Calculated properties

| Formula | Space group | Theory | Computed band gap [eV] |
|---|---|---|---|
| In3AsSb2 | P-3m1, #164 | HSE06 | 0.00 |